First-principles data

| Compound | Case | Method | Remark | Binding energy (positive if bound) relative to 2 separate atoms of interstitial F 2.8 Å into the amorphous Al2O3 (Fermi level at mid-gap of 4H-SiC) [eV] | Binding energy (positive if bound) relative to 2 separate atoms of interstitial F 2.8 Å into the amorphous Al2O3 (Fermi level at the CBM of 4H-SiC) [eV] |
|---|---|---|---|---|---|
| V_O–2F cluster near the Al2O3/4H-SiC(0001) heterointerface | 0.8 Å into the amorphous Al2O3 from interface 1, the Si face, (0001), of 4H-SiC against Al2O3 | hybrid DFT (HSE06) | one site in one model; includes a wider rearrangement of the stack; not checked against measurements | 1.89 | -1.24 |